Simulation summary

formula & symmetry & system & theory & remark & result \\
\hline
(-111)-oriented monoclinic HfO2 after surface hydroxylation (2.3 × 10¹⁴ terminal and 2.3 × 10¹⁴ bridging OH groups/cm²) & - & surface Hf atom (bonded to 6 O, and to C of the adsorbate; 1.6 Å below the adsorbate-free surface's top heavy atom) beside the adsorbed product of the step Ni(CO)4 → Ni(CO)3* + CO, adsorbed at an areal density of 0.76/nm² & HSE06 ΔSCF on r2SCAN+rVV10 geometries & its lab check passed, but had no case like this; the product may have lower forms; less sure, as electrons probably drifted into a level that the hole pulls down; less sure for a transition metal in a compound & Hf 4f7/2 core-level shift with respect to the substrate line 0.18 eV \\
ZrSiO4 & I41/amd & N migration by the interstitial mechanism, path: the lowest for long-range travel, charge -3 & DFT-PBEsol & a rival form or path lies close; not checked against measurements & lowest principal component of the activation elastic dipole tensor, transition state minus the orientation average of the ground state (positive if the crystal expands) -10.6 eV; middle eigenvalue of ΔP = P_saddle − ⟨P_ground state⟩, with ⟨ ⟩ the average over orientations (positive for lattice expansion) -7.9 eV; largest eigenvalue of ΔPij = Pij(saddle) − ⟨Pij(ground state)⟩ averaged over orientations (positive for lattice expansion) -0.3 eV \\